With r2SCAN+rVV10, we obtain for the (041) surface of ZrSb (Cmcm) a surface formation energy of 1.35 J m⁻².